DFT results

Q: What does PBEsol on rescaled r2SCAN geometries give for interstitial P in Cu (Fm-3m) (under 1 bar of P2, if no compound forms) (remark: not checked against measurements)?
A: The log₁₀ ceq (dissolved P atoms per host atom, T = 100 °C) is -21.3, the log₁₀ ceq (dissolved P atoms per host atom, T = 400 °C) is -13.5 and the log₁₀ ceq (dissolved P atoms per host atom, T = 800 °C) is -9.8.

Task: estimate the DFT-r2SCAN result for P at a vacancy trap site in Mo (Im-3m) (vacancies in equilibrium, under 1 bar of P2, if no compound forms) (remark: not checked against measurements; beyond the dilute limit, so only a formal value).
Answer: log₁₀ ceq (dissolved P atoms per host atom, T = 100 °C) 7.9, log₁₀ ceq (dissolved P atoms per host atom, T = 400 °C) 2.7 and log₁₀ ceq (dissolved P atoms per host atom, T = 800 °C) 0.3

Task: estimate the RPBE on rescaled r2SCAN geometries result for a phosphorus interstitial in intermetallic RuAl (Pm-3m) (under 1 bar each of PH3 and H2, if no compound forms) (remark: not checked against measurements).
Answer: log₁₀ ceq (dissolved P atoms per host atom, T = 100 °C) -36.8, log₁₀ ceq (dissolved P atoms per host atom, T = 400 °C) -20.2 and log₁₀ ceq (dissolved P atoms per host atom, T = 800 °C) -12.4

Q: What does DFT-r2SCAN give for a phosphorus interstitial in intermetallic Al3Sc (Pm-3m) (under 1 bar of P2, if no compound forms) (remark: not checked against measurements)?
A: The log₁₀ ceq (dissolved P atoms per host atom, T = 100 °C) is -17.2, the log₁₀ ceq (dissolved P atoms per host atom, T = 400 °C) is -11.5 and the log₁₀ ceq (dissolved P atoms per host atom, T = 800 °C) is -8.8.

Q: What does DFT-r2SCAN give for a phosphorus interstitial in intermetallic NiAl (Pm-3m) (under 1 bar of P2, if no compound forms) (remark: not checked against measurements)?
A: The log₁₀ ceq (dissolved P atoms per host atom, T = 100 °C) is -49.4, the log₁₀ ceq (dissolved P atoms per host atom, T = 400 °C) is -29.1 and the log₁₀ ceq (dissolved P atoms per host atom, T = 800 °C) is -19.6.

Q: What does DFT-r2SCAN give for a phosphorus interstitial in Rh (Fm-3m) (under 1 bar of P2, if no compound forms) (remark: not checked against measurements)?
A: The log₁₀ ceq (dissolved P atoms per host atom, T = 100 °C) is -2.5, the log₁₀ ceq (dissolved P atoms per host atom, T = 400 °C) is -3.7 and the log₁₀ ceq (dissolved P atoms per host atom, T = 800 °C) is -4.2.

Task: estimate the PBEsol on rescaled r2SCAN geometries result for a phosphorus interstitial in Ru (P63/mmc) (under 1 bar of P2, if no compound forms) (remark: not checked against measurements; the small cell strains the interstitial, raising its energy).
Answer: log₁₀ ceq (dissolved P atoms per host atom, T = 100 °C) -37.6, log₁₀ ceq (dissolved P atoms per host atom, T = 400 °C) -23.2 and log₁₀ ceq (dissolved P atoms per host atom, T = 800 °C) -16.4

Task: estimate the r2SCAN+rVV10 on rescaled r2SCAN geometries result for P at a vacancy trap site in Ir (Fm-3m) (vacancies in equilibrium, under 1 bar each of PH3 and H2, if no compound forms) (remark: not checked against measurements).
Answer: log₁₀ ceq (dissolved P atoms per host atom, T = 100 °C) -11.7, log₁₀ ceq (dissolved P atoms per host atom, T = 400 °C) -5.4 and log₁₀ ceq (dissolved P atoms per host atom, T = 800 °C) -2.3